r²SCAN+rVV10 run on MgF2(101) with a CdBr2(0001) [4H polytype] overlayer finished: work of separation (WoS) = 0.188 J m-2, minimum atom–atom distance between film and substrate = 2.99 Å, interface dipole Δ = -0.395 eV